First-principles data

- V_O filled by one H in amorphous InGaZnO4 (cooling rate = 3 K/ps), charge +1, with H bonded to Zn at 1.81 Å, In at 1.89 Å, and 2.72 Å from the nearest O: DFT (r2SCAN) (remark: a learned potential made the glass; this method's wavenumbers just missed their lab check) highest harmonic wavenumber of H 1375 cm-1, Bader charge of H -0.46 e